DFT results

RPBE predicts that adsorbed N<sub>2</sub>H<sub>4</sub> on clean CoSi<sub>2</sub>(111) with a Si–Co–Si triple layer as the outermost layer (coverage 0.91 per nm², intact) (remark: not checked against measurements) has an E<sub>ad</sub> (negative values indicate attraction to the surface) of -0.76 eV.